DFT results

C<sub>20</sub>H<sub>13</sub>ClS (P-1, no. 2) / r²SCAN+rVV10 shifted to the HSE06 gap / calculated blueshift of the absorption onset from the bandgap 0.10 eV / direct absorption edge (α = 10 μm⁻¹) 2.55 eV / optical absorption coefficient for vertical transitions at a wavelength of 589 nm 0.00 per μm / maximum theoretical PV efficiency for a 0.5-micrometer-thick absorber (direct absorption only) 12.2 %
F4 K2 O2 Ru1 (C2/m, no. 12) / r²SCAN shifted to the HSE06 gap / calculated blueshift of the absorption onset from the bandgap 0.04 eV / direct absorption edge (α = 10 μm⁻¹) 4.85 eV / optical absorption coefficient for vertical transitions at a wavelength of 589 nm 0.00 per μm / maximum theoretical PV efficiency for a 0.5-micrometer-thick absorber (direct absorption only) 1.9 %